According to PET-OMat-S+D3(BJ) (machine-learned potential), In_Sn (site 2 of 2) in ordered Sn0.5Ge0.25Si0.25O2 (#47) (site fraction 1/8) has a substitutional energy of 1.72 eV.
At the GGA-PBE level, Ni_Ti in FeB-type TiSi (#62) (site fraction 1/16) shows a substitutional energy of 2.12 eV.